Relaxed structures from a DFT study of these cases:
- N on O's site with added H near the interface of amorphous Al2O3 on amorphous InGaZnO4
- N on O's site near the interface of amorphous Al2O3 on amorphous InGaZnO4

They can include metastable forms and reference structures, such as a clean host or a free molecule. Learned potentials proposed many of the starting structures, and made any amorphous part.

A periodic cell (Al52Ga20HIn20NO157Zn20), relaxed in r2SCAN:
271
Lattice="11 0 0 0 11 0 0 0 25.6374" pbc="T T T"
O 7.477 9.467 0.214
O 0.287 9.859 0.208
Ga 8.309 3.686 0.341
In 2.506 3.809 0.46
O 5.564 7.136 0.639
Zn 3.558 0.44 0.689
Zn 7.054 0.314 0.808
In 9.356 9.049 0.922
Ga 5.742 5.221 1.089
O 9.105 5.217 1.078
In 3.52 7.407 1.141
O 5.819 3.169 1.213
In 10.989 6.119 1.186
O 1.384 7.681 1.158
O 3.835 5.195 1.487
O 2.89 2.033 1.594
Zn 10.897 2.834 1.627
O 0.33 0.906 1.698
O 8.984 2.61 1.74
O 3.303 9.764 1.737
Zn 1.383 9.57 1.859
O 0.956 4.389 2.075
O 8.694 10.619 2.264
O 5.986 0.463 2.518
O 9.436 7.633 2.478
O 6.609 5.624 2.668
Ga 5.702 2.276 2.79
Zn 8.511 5.852 2.891
Ga 10.251 0.242 2.994
O 3.962 7.35 3.24
Ga 2.623 1.924 3.399
Zn 3.853 4.705 3.397
O 0.288 9.69 3.492
Zn 8.786 2.838 3.644
O 0.543 6.606 3.651
In 4.051 9.605 3.666
O 4.221 2.788 3.762
Ga 0.705 4.669 3.915
In 7.284 10.513 3.937
O 1.163 2.774 4.14
O 6.924 2.784 4.095
Ga 10.308 8.067 4.085
O 9.796 4.473 4.203
In 5.983 6.911 4.239
Zn 2.307 7.058 4.279
O 5.909 9.024 4.257
O 2.864 0.346 4.414
O 9.846 1.274 4.457
O 2.416 5.106 4.753
O 5.15 4.893 4.905
O 7.994 6.584 4.961
O 8.86 9.469 4.961
Zn 1.382 10.129 5.095
O 2.739 8.739 5.183
Ga 5.99 3.259 5.626
H 4.797 5.513 5.6
O 7.17 0.54 5.773
Zn 0.304 2.207 5.772
O 10.601 7.895 5.907
In 8.884 4.809 6.082
In 9.29 0.192 6.213
O 5.12 6.899 6.307
Zn 3.294 0.991 6.397
O 4.522 2.513 6.52
In 8.521 7.968 6.529
In 2.729 4.106 6.614
O 0.373 10.705 6.601
O 9.831 2.839 6.904
N 7.115 4.055 6.943
O 1.84 2.217 6.958
In 3.816 8.311 6.973
Zn 0.32 6.614 7.149
O 0.838 4.822 7.185
O 4.286 10.447 7.172
Zn 5.87 5.505 7.519
O 9.265 6.257 7.615
In 6.445 10.861 7.617
O 1.753 7.896 7.73
O 7.127 8.828 7.792
Ga 0.787 9.507 7.956
O 8.53 0.458 8.116
O 4.153 4.587 8.07
In 8.108 2.606 8.289
Ga 4.579 2.762 8.53
O 6.18 1.825 8.636
In 0.229 3.385 8.642
O 10.189 9.193 8.822
O 4.25 8.447 9.043
Ga 3.94 10.393 9.128
O 3.544 1.287 9.169
Zn 8.366 5.645 9.271
O 2.025 10.041 9.269
O 6.244 6.093 9.359
O 10.947 1.472 9.537
O 9.233 3.929 9.531
Zn 2.342 7.815 9.682
In 6.384 8.275 9.711
O 5.78 10.417 9.75
Zn 1.713 0.905 9.858
In 9.533 0.038 9.974
O 1.789 3.919 9.953
Ga 10.081 8.037 10.302
O 4.701 3.472 10.379
Ga 4.835 5.321 10.378
O 8.386 7.26 10.387
O 0.605 7.053 10.455
Zn 6.217 1.25 10.556
O 8.14 1.491 10.571
O 3.352 6.479 10.703
Ga 3.006 3.032 11.127
O 9.866 9.521 11.429
In 9.219 2.897 11.61
In 1.347 5.383 11.562
O 2.232 1.459 11.65
O 3.405 9.353 11.826
O 5.53 5.989 12.047
Ga 4.294 7.547 11.999
O 5.943 8.556 11.969
O 10.954 3.821 12.1
Zn 7.61 6.352 12.084
O 5.278 1.246 12.219
O 8.17 4.566 12.387
Zn 4.988 10.372 12.405
O 2.947 4.287 12.454
O 10.187 1.207 12.782
Ga 1.023 1.331 13.017
Ga 9.856 9.012 13.195
O 8.356 7.814 13.292
Ga 2.308 9.13 13.316
Zn 4.398 4.941 13.449
O 3.302 7.35 13.509
O 0.588 8.285 13.463
Ga 5.97 2.06 13.683
O 0.716 5.603 13.681
O 7.82 2.219 13.799
Ga 6.731 8.5 13.794
Al 0.034 4.019 13.863
O 1.571 10.797 13.882
O 5.912 3.868 13.995
Al 7.797 4.08 14.047
O 6.262 10.241 14.07
O 1.052 2.651 14.297
Al 0.695 6.986 14.686
O 9.55 9.972 14.698
In 9.344 1.092 14.78
O 9.521 3.898 14.82
O 7.504 5.606 15.026
O 3.159 9.265 15.082
O 5.769 7.643 15.221
Al 3.693 7.539 15.328
O 5.333 1.478 15.365
O 4.174 5.724 15.354
Al 1.99 10.477 15.617
O 10.262 7.254 15.66
Al 6.205 10.965 15.679
O 3.104 3.432 15.838
Al 5.873 5.71 15.83
O 2.029 6.804 15.78
Al 8.688 6.506 16.045
Al 1.427 2.554 16.073
Al 2.515 5.081 16.121
O 7.843 0.33 16.224
Al 9.884 8.994 16.186
O 2.284 1.031 16.291
O 10.573 1.902 16.401
Al 4.626 2.782 16.409
O 0.739 4.285 16.378
O 8.218 8.25 16.37
O 0.559 9.674 16.366
Al 9.884 3.601 16.66
O 5.786 4.112 16.761
O 5.569 9.777 16.804
Al 6.545 8.237 16.938
O 8.112 2.811 17.218
O 8.946 5.151 17.193
O 4.002 7.703 17.303
O 6.661 6.408 17.37
Al 7.315 4.315 17.617
O 2.79 10.208 17.718
Al 7.93 1.163 17.773
O 4.338 1.955 17.929
O 2.631 5.237 17.891
Al 4.242 9.34 17.869
Al 2.681 1.077 18.143
O 1.563 2.544 18.101
Al 1.06 9.601 18.068
Al 2.783 6.905 18.346
O 10.181 9.088 18.448
O 10.315 3.492 18.516
Al 1.157 4.327 18.491
O 1.409 7.97 18.579
O 6.521 0.548 18.662
O 9.357 0.807 18.747
Al 10.921 1.796 18.701
O 6.769 8.512 18.723
O 0.126 5.759 18.833
O 0.878 0.183 18.859
Al 7.219 6.787 19.146
Al 9.479 5.045 19.199
Al 10.716 7.434 19.243
O 7.475 4.742 19.327
O 8.959 6.84 19.333
Al 5.152 1.527 19.476
Al 9.506 10.28 19.623
O 4.585 9.356 19.657
Al 6.414 9.976 19.801
O 3.38 0.908 19.893
O 3.48 6.764 19.968
O 1.854 4.257 20.303
O 5.972 6.394 20.364
O 0.45 1.885 20.49
O 6.006 2.807 20.477
O 8.03 10.167 20.517
Al 0.99 0.17 20.732
Al 6.169 4.626 20.79
Al 4.865 7.766 20.77
O 5.602 0.357 20.892
O 9.777 4.706 20.928
O 2.116 9.757 20.864
Al 2.951 5.457 21.027
O 0.133 7.464 20.975
Al 3.796 10.498 20.954
O 10.474 10.301 21.063
Al 1.312 3.019 21.451
O 6.222 8.78 21.483
O 4.378 4.557 21.633
Al 6.599 1.658 21.838
Al 0.07 5.769 21.791
Al 1.698 8.148 21.755
O 3.626 8.211 22.041
O 1.837 6.257 22.149
Al 7.612 9.614 22.146
O 8.272 2.32 22.25
O 7.203 4.835 22.313
Al 8.893 4.173 22.382
O 2.688 2.451 22.51
O 1.003 0.421 22.552
O 0.424 3.959 22.626
O 3.9 10.94 22.771
Al 4.148 3.362 22.929
Al 10.625 10.19 22.86
O 7.008 0.09 23.04
O 9.068 9.038 23.003
O 9.786 5.909 23.078
O 5.613 2.382 23.165
Al 2.478 0.834 23.303
O 0.791 8.815 23.262
O 5.04 6.385 23.624
Al 6.596 5.713 23.733
Al 4.133 7.842 23.661
Al 9.264 7.415 23.762
Al 5.369 10.795 23.783
Al 8.698 1.685 23.866
O 9.991 0.486 24.186
O 9.312 3.508 24.211
Al 0.089 3.935 24.322
O 7.576 7.127 24.259
O 5.319 9.083 24.255
O 4.059 3.459 24.71
O 2.825 7.966 24.81
O 2.158 0.486 24.962
Al 1.049 8.345 24.991
Al 5.7 2.587 25.073
O 6.716 4.57 25.13
O 7.522 1.933 25.206
O 1.032 5.134 25.182
O 10.287 7.611 25.205
Al 6.49 8.18 25.224
O 5.21 0.76 25.287
O 0.562 2.549 25.329
Al 0.445 0.701 25.473

A periodic cell (Al52Ga20HIn20NO157Zn20), relaxed in r2SCAN:
271
Lattice="11 0 0 0 11 0 0 0 25.6374" pbc="T T T"
O 7.45 9.447 0.237
O 0.299 9.845 0.186
Ga 8.295 3.692 0.359
In 2.492 3.783 0.47
Zn 3.558 0.415 0.691
O 5.567 7.095 0.676
Zn 7.023 0.315 0.756
In 9.365 9.057 0.872
Ga 5.71 5.178 1.129
O 9.046 5.25 1.106
In 3.501 7.358 1.141
O 1.36 7.663 1.149
O 5.827 3.127 1.243
In 10.959 6.103 1.187
O 3.812 5.155 1.504
O 2.915 2.01 1.603
Zn 10.886 2.802 1.629
O 0.335 0.886 1.682
O 3.288 9.74 1.728
O 8.968 2.618 1.759
Zn 1.369 9.547 1.855
O 0.925 4.37 2.048
O 8.747 10.629 2.209
O 6.013 0.438 2.504
O 9.343 7.703 2.485
Ga 5.688 2.236 2.824
O 6.517 5.507 2.761
Zn 8.396 5.953 2.869
Ga 10.274 0.257 3.004
O 3.875 7.301 3.24
Ga 2.631 1.9 3.406
Zn 3.859 4.73 3.456
O 0.284 9.69 3.506
O 0.461 6.596 3.592
Zn 8.743 2.847 3.653
In 4.038 9.541 3.651
In 7.318 10.281 3.739
O 4.219 2.784 3.791
Ga 0.653 4.622 3.877
O 1.096 2.685 4.053
Ga 10.283 8.052 4.074
O 5.907 8.893 4.101
O 6.888 2.64 4.239
O 9.788 4.425 4.208
Zn 2.223 7.033 4.262
O 2.907 0.324 4.422
In 5.854 6.771 4.388
O 9.783 1.243 4.477
O 2.295 5.078 4.699
O 7.988 6.557 4.924
O 8.816 9.437 4.962
O 4.915 4.973 5.109
Zn 1.428 10.118 5.081
O 2.748 8.695 5.194
H 6.952 1.317 5.257
O 7.076 0.406 5.627
Ga 5.882 3.479 5.618
Zn 0.318 2.268 5.767
O 10.563 7.911 5.897
In 8.903 4.835 6.07
In 9.374 0.071 6.184
Zn 3.303 1.044 6.425
O 5.449 7.221 6.449
In 8.43 7.924 6.517
O 4.548 2.555 6.577
In 2.865 4.221 6.567
O 0.44 10.721 6.594
O 1.883 2.326 6.902
O 9.894 2.967 6.903
N 7.124 4.107 6.924
In 3.852 8.349 6.987
Zn 0.326 6.656 7.128
O 4.32 10.492 7.188
O 0.99 4.929 7.258
Zn 5.847 5.586 7.427
O 9.268 6.282 7.61
O 1.782 7.939 7.727
In 6.444 10.915 7.685
O 7.279 8.975 7.881
O 8.54 0.545 7.985
Ga 0.835 9.543 7.974
O 4.205 4.656 8.164
In 8.143 2.68 8.26
O 6.218 1.865 8.638
Ga 4.598 2.793 8.557
In 0.3 3.449 8.614
O 10.22 9.25 8.814
O 4.268 8.483 9.067
O 3.552 1.314 9.158
Ga 3.947 10.421 9.163
Zn 8.347 5.666 9.257
O 6.275 6.133 9.322
O 2.041 10.082 9.295
O 10.962 1.505 9.47
O 9.263 3.969 9.526
Zn 2.348 7.826 9.68
In 6.409 8.296 9.715
O 5.784 10.46 9.788
In 9.555 0.064 9.913
Zn 1.72 0.959 9.858
O 1.828 3.919 9.977
Ga 4.822 5.334 10.264
Ga 10.09 8.066 10.288
O 4.734 3.47 10.409
O 0.611 7.078 10.448
O 8.403 7.284 10.379
O 8.173 1.505 10.518
Zn 6.243 1.304 10.576
O 3.346 6.481 10.683
Ga 3.037 3.044 11.163
O 9.869 9.554 11.407
In 9.246 2.918 11.574
In 1.365 5.398 11.558
O 2.249 1.466 11.656
O 3.42 9.36 11.818
O 5.534 5.991 11.982
Ga 4.309 7.544 11.973
O 5.955 8.563 11.962
O 10.977 3.829 12.088
Zn 7.605 6.351 12.057
O 5.29 1.259 12.225
O 8.185 4.569 12.374
Zn 5.009 10.378 12.39
O 2.946 4.295 12.485
O 10.195 1.228 12.768
Ga 1.031 1.336 13.015
Ga 9.861 9.019 13.166
O 8.365 7.816 13.273
Ga 2.321 9.134 13.304
Zn 4.433 4.968 13.407
O 3.321 7.353 13.491
O 0.595 8.293 13.451
Ga 5.973 2.075 13.692
O 0.712 5.612 13.671
O 7.822 2.224 13.797
Ga 6.742 8.502 13.785
Al 0.043 4.022 13.851
O 1.574 10.798 13.877
O 5.926 3.886 13.991
Al 7.814 4.086 14.035
O 6.27 10.242 14.066
O 1.059 2.655 14.295
Al 0.698 6.993 14.676
O 9.552 9.978 14.671
In 9.348 1.098 14.766
O 9.531 3.899 14.812
O 7.517 5.609 15.019
O 3.157 9.26 15.076
O 5.777 7.643 15.211
O 4.182 5.723 15.342
Al 3.701 7.536 15.314
O 5.34 1.481 15.368
O 10.264 7.257 15.65
Al 1.989 10.474 15.612
Al 6.212 10.965 15.674
O 3.107 3.428 15.841
Al 5.881 5.701 15.815
O 2.035 6.802 15.765
Al 8.693 6.508 16.044
Al 1.431 2.553 16.071
Al 2.526 5.081 16.11
O 7.852 0.326 16.219
Al 9.882 8.998 16.153
O 2.286 1.027 16.288
O 10.576 1.899 16.391
Al 4.628 2.781 16.413
O 0.743 4.283 16.383
O 8.221 8.255 16.364
O 0.551 9.678 16.362
Al 9.889 3.598 16.654
O 5.79 4.109 16.757
O 5.572 9.778 16.8
Al 6.546 8.234 16.929
O 8.115 2.808 17.213
O 8.952 5.148 17.189
O 4.008 7.7 17.296
O 6.67 6.406 17.359
Al 7.318 4.311 17.612
O 2.788 10.202 17.714
Al 7.937 1.16 17.768
O 4.341 1.951 17.93
O 2.636 5.236 17.882
Al 4.242 9.338 17.861
Al 2.682 1.072 18.141
O 1.564 2.538 18.101
Al 1.053 9.597 18.065
Al 2.787 6.904 18.338
O 10.317 3.487 18.512
Al 1.159 4.325 18.476
O 10.189 9.085 18.463
O 1.412 7.965 18.571
O 6.526 0.546 18.659
O 9.359 0.804 18.748
Al 10.924 1.792 18.705
O 6.768 8.507 18.718
O 0.128 5.755 18.831
O 0.881 0.179 18.861
Al 7.219 6.782 19.14
Al 9.481 5.041 19.192
Al 10.717 7.432 19.237
O 7.474 4.738 19.323
O 8.959 6.835 19.327
Al 5.157 1.525 19.476
Al 9.507 10.277 19.627
O 4.586 9.352 19.653
Al 6.415 9.974 19.793
O 3.38 0.905 19.893
O 3.48 6.759 19.963
O 1.854 4.25 20.299
O 5.973 6.389 20.362
O 0.451 1.877 20.493
O 6.009 2.803 20.482
O 8.028 10.158 20.517
Al 0.991 0.162 20.734
Al 6.171 4.623 20.792
Al 4.863 7.761 20.764
O 5.604 0.353 20.889
O 9.774 4.7 20.921
O 2.12 9.75 20.866
Al 3.798 10.496 20.947
Al 2.95 5.45 21.02
O 0.133 7.459 20.971
O 10.472 10.297 21.069
Al 1.312 3.015 21.447
O 6.216 8.773 21.486
O 4.376 4.555 21.636
Al 6.597 1.653 21.847
Al 0.065 5.763 21.78
Al 1.698 8.138 21.75
O 3.625 8.188 22.043
O 1.832 6.244 22.144
Al 7.607 9.607 22.144
O 8.274 2.317 22.261
O 7.201 4.829 22.322
Al 8.896 4.175 22.381
O 2.687 2.448 22.511
O 1.005 0.411 22.557
O 0.409 3.945 22.622
O 3.901 10.927 22.766
Al 4.146 3.362 22.936
Al 10.626 10.178 22.861
O 6.996 0.076 23.041
O 9.06 9.028 23.008
O 9.776 5.899 23.067
O 5.614 2.386 23.169
Al 2.483 0.829 23.299
O 0.791 8.8 23.258
O 5.031 6.361 23.65
Al 4.126 7.817 23.663
Al 6.588 5.689 23.751
Al 9.248 7.399 23.756
Al 5.362 10.766 23.781
Al 8.709 1.694 23.875
O 9.989 0.478 24.189
O 9.31 3.511 24.233
Al 0.091 3.923 24.321
O 7.567 7.105 24.275
O 5.308 9.057 24.27
O 4.053 3.445 24.72
O 2.819 7.932 24.812
O 2.168 0.481 24.959
Al 1.048 8.318 24.983
Al 5.697 2.581 25.078
O 7.523 1.927 25.206
O 6.692 4.541 25.151
O 1.019 5.128 25.181
O 10.277 7.594 25.194
Al 6.473 8.148 25.247
O 5.208 0.744 25.279
O 0.566 2.536 25.325
Al 0.454 0.687 25.46

A periodic cell (Al52Ga20HIn20NO157Zn20), relaxed in r2SCAN:
271
Lattice="11 0 0 0 11 0 0 0 25.6374" pbc="T T T"
O 7.472 9.467 0.216
O 0.3 9.856 0.19
Ga 8.316 3.7 0.348
In 2.522 3.811 0.494
Zn 3.575 0.439 0.704
O 5.577 7.117 0.66
Zn 7.053 0.316 0.817
In 9.364 9.064 0.898
Ga 5.732 5.198 1.115
O 9.091 5.242 1.102
In 3.528 7.391 1.149
O 5.822 3.153 1.222
In 10.993 6.119 1.203
O 1.393 7.686 1.152
O 3.839 5.188 1.539
O 2.938 2.032 1.625
Zn 10.902 2.819 1.611
O 0.34 0.898 1.679
O 8.99 2.617 1.734
O 3.324 9.758 1.745
Zn 1.402 9.583 1.838
O 0.95 4.366 2.065
O 8.702 10.624 2.255
O 5.995 0.458 2.543
O 9.385 7.68 2.48
O 6.566 5.57 2.724
Ga 5.73 2.277 2.812
Zn 8.458 5.921 2.877
Ga 10.259 0.252 2.981
O 3.942 7.346 3.261
Ga 2.682 1.944 3.428
Zn 3.938 4.781 3.514
O 0.31 9.705 3.475
Zn 8.791 2.86 3.637
O 0.507 6.606 3.559
In 4.081 9.59 3.669
O 4.271 2.832 3.815
Ga 0.702 4.655 3.898
In 7.303 10.449 3.925
Ga 10.321 8.088 4.05
O 1.197 2.763 4.135
O 6.938 2.816 4.112
O 9.821 4.463 4.226
Zn 2.253 7.07 4.227
O 5.931 8.956 4.235
In 5.93 6.818 4.336
O 2.911 0.352 4.434
O 9.863 1.296 4.43
O 2.358 5.138 4.737
O 7.992 6.594 4.985
O 8.921 9.485 4.967
Zn 1.389 10.168 5.076
O 5.05 5.032 5.161
O 2.719 8.732 5.177
Ga 5.933 3.388 5.575
O 7.171 0.492 5.75
Zn 0.343 2.244 5.769
O 10.675 7.865 5.86
In 8.877 4.816 6.069
In 9.293 0.271 6.198
Zn 3.3 1.031 6.417
O 5.367 7.273 6.53
In 8.637 7.995 6.522
O 4.517 2.577 6.565
In 2.822 4.161 6.569
O 0.373 10.719 6.591
O 9.841 2.791 6.897
N 7.13 4.049 6.938
H 6.045 7.913 6.947
O 1.869 2.268 6.969
In 3.655 8.389 7.016
Zn 0.336 6.58 7.142
O 0.899 4.812 7.186
O 4.269 10.472 7.184
Zn 5.8 5.462 7.387
O 9.301 6.263 7.607
In 6.442 10.873 7.6
O 7.078 8.771 7.703
O 1.7 7.905 7.765
Ga 0.742 9.533 7.958
O 8.512 0.442 8.111
O 4.149 4.647 8.164
In 8.103 2.609 8.282
O 6.173 1.823 8.641
Ga 4.574 2.766 8.558
In 0.267 3.365 8.611
O 10.132 9.173 8.781
O 4.222 8.473 9.058
O 3.545 1.275 9.196
Zn 8.307 5.631 9.214
Ga 3.949 10.407 9.155
O 6.226 6.113 9.268
O 1.998 10.039 9.27
O 10.948 1.454 9.517
O 9.24 3.938 9.506
Zn 2.29 7.887 9.749
In 6.376 8.261 9.716
O 5.822 10.4 9.72
Zn 1.709 0.902 9.883
In 9.519 0.044 9.975
O 1.791 3.899 9.964
Ga 4.769 5.328 10.228
Ga 10.041 8.022 10.274
O 4.695 3.465 10.392
O 8.346 7.256 10.351
O 0.57 7.06 10.465
Zn 6.219 1.245 10.557
O 8.138 1.504 10.561
O 3.305 6.484 10.676
Ga 3.006 3.031 11.152
O 9.851 9.51 11.401
In 1.338 5.379 11.55
In 9.225 2.914 11.582
O 2.239 1.45 11.666
O 3.39 9.348 11.805
O 5.509 5.976 11.949
Zn 7.569 6.334 12.049
Ga 4.287 7.523 11.971
O 5.926 8.553 11.967
O 10.961 3.808 12.095
O 5.28 1.228 12.217
O 8.178 4.569 12.379
Zn 4.974 10.358 12.426
O 2.929 4.288 12.471
O 10.184 1.199 12.764
Ga 1.017 1.321 13.02
Ga 9.85 8.996 13.169
O 8.346 7.802 13.258
Ga 2.306 9.124 13.309
Zn 4.42 4.945 13.398
O 3.31 7.349 13.492
O 0.585 8.28 13.451
Ga 5.97 2.058 13.677
O 0.701 5.601 13.666
O 7.818 2.216 13.795
Ga 6.731 8.491 13.788
Al 0.035 4.012 13.858
O 1.567 10.787 13.884
O 5.916 3.87 13.972
Al 7.804 4.078 14.037
O 6.26 10.231 14.07
O 1.05 2.643 14.295
Al 0.691 6.979 14.674
O 9.543 9.963 14.668
In 9.343 1.087 14.767
O 9.521 3.891 14.813
O 7.505 5.6 15.019
O 3.156 9.254 15.074
O 5.77 7.636 15.214
O 4.177 5.714 15.335
Al 3.696 7.528 15.315
O 5.338 1.474 15.36
O 10.256 7.247 15.644
Al 1.989 10.466 15.621
Al 6.209 10.96 15.678
O 3.104 3.421 15.837
Al 5.873 5.699 15.821
O 2.03 6.794 15.761
Al 8.685 6.498 16.044
Al 1.427 2.545 16.071
Al 2.521 5.073 16.108
O 7.85 0.319 16.22
Al 9.879 8.989 16.152
O 2.283 1.022 16.29
O 10.572 1.893 16.389
Al 4.626 2.773 16.409
O 0.74 4.277 16.374
O 8.217 8.246 16.362
O 0.546 9.67 16.364
Al 9.885 3.59 16.656
O 5.788 4.103 16.753
O 5.569 9.771 16.801
Al 6.545 8.23 16.934
O 8.114 2.801 17.215
O 8.948 5.141 17.188
O 4.005 7.694 17.295
O 6.667 6.401 17.361
Al 7.316 4.304 17.614
O 2.785 10.195 17.708
Al 7.939 1.153 17.77
O 4.341 1.943 17.928
O 2.634 5.231 17.879
Al 4.239 9.332 17.865
Al 2.681 1.067 18.143
O 1.564 2.536 18.1
Al 1.049 9.592 18.07
Al 2.787 6.897 18.341
O 10.317 3.482 18.513
Al 1.162 4.321 18.484
O 10.191 9.082 18.472
O 1.413 7.96 18.571
O 6.528 0.54 18.659
Al 10.927 1.79 18.713
O 6.772 8.503 18.719
O 9.363 0.801 18.75
O 0.129 5.75 18.833
O 0.886 0.178 18.863
Al 7.222 6.778 19.142
Al 9.483 5.035 19.199
Al 10.719 7.426 19.243
O 7.477 4.733 19.324
O 8.962 6.829 19.329
Al 5.158 1.519 19.476
Al 9.513 10.277 19.634
O 4.588 9.348 19.652
Al 6.419 9.968 19.798
O 3.382 0.899 19.893
O 3.486 6.756 19.962
O 1.863 4.249 20.299
O 5.977 6.385 20.362
O 0.46 1.879 20.498
O 6.011 2.799 20.482
O 8.033 10.159 20.519
Al 1.001 0.164 20.74
Al 6.174 4.619 20.795
Al 4.87 7.759 20.766
O 5.606 0.35 20.889
O 9.781 4.698 20.928
O 2.124 9.748 20.866
Al 2.958 5.45 21.024
O 0.138 7.457 20.974
Al 3.804 10.491 20.955
O 10.479 10.304 21.074
Al 1.323 3.016 21.454
O 6.226 8.771 21.48
O 4.383 4.554 21.637
Al 6.601 1.651 21.849
Al 0.074 5.763 21.789
Al 1.704 8.14 21.755
O 3.634 8.197 22.041
O 1.843 6.25 22.145
Al 7.614 9.607 22.148
O 8.276 2.32 22.262
O 7.208 4.832 22.32
Al 8.9 4.174 22.387
O 2.697 2.449 22.516
O 1.018 0.412 22.562
O 0.434 3.96 22.627
O 3.911 10.93 22.773
Al 4.153 3.366 22.942
Al 10.633 10.184 22.867
O 7.003 0.081 23.038
O 9.072 9.034 23.009
O 9.789 5.905 23.075
O 5.617 2.383 23.172
Al 2.494 0.831 23.309
O 0.797 8.803 23.261
O 5.043 6.369 23.638
Al 6.602 5.704 23.745
Al 4.139 7.828 23.662
Al 9.268 7.409 23.766
Al 5.374 10.778 23.791
Al 8.714 1.695 23.878
O 9.999 0.486 24.188
O 9.327 3.513 24.224
Al 0.111 3.937 24.326
O 7.58 7.12 24.268
O 5.323 9.066 24.262
O 4.066 3.458 24.725
O 2.834 7.951 24.811
O 2.182 0.485 24.971
Al 1.059 8.329 24.989
Al 5.709 2.579 25.08
O 6.721 4.566 25.146
O 7.53 1.931 25.209
O 1.042 5.137 25.194
O 10.291 7.605 25.207
Al 6.492 8.167 25.238
O 5.222 0.75 25.292
O 0.588 2.545 25.32
Al 0.462 0.699 25.46
